Simulation summary

crystal	case	theory	remark	P 2p3/2 binding energy (referenced to the vacuum level of the adsorbate-free surface, calibrated to one measured line) [eV]	P 2p3/2 binding energy shift relative to the substrate peak [eV]
bare InP(110)	surface P atom (bonded to 3 In, and to Si of the adsorbate; 0.4 Å below the adsorbate-free surface's top heavy atom) beside reacted SiH2I2 (split into H2ISi (on In and P) and I (on In)), coverage 0.68 per nm²	HSE06 ΔSCF on r²SCAN+rVV10 geometries	its lab check passed, but had no case like this; other products may be lower	133.98	0.64